DFT results

At the r2SCAN level, an O atom (bonded to 1 In, 1 Ga and 1 Zn; 2.84 Å from the defect) at an O vacancy (charge 0; the missing O was bonded to 3 In and 1 Ga; nearest metals In at 1.5 Å, Ga at 1.8 Å, In at 2.6 Å, In at 2.7 Å and Ga at 3.2 Å) in reduced-density amorphous InGaZnO4 (ρ = 5.53 g cm⁻³) (remark: not checked against measurements; a learned potential made the glass; includes a lasting rearrangement of the glass; with the core hole its sign may differ) shows an initial-state O 1s binding energy relative to the average for oxygen in the defect-free film of -0.39 eV and a ΔEB(O 1s, initial state) with respect to the same site in the defect-free cell of -0.13 eV.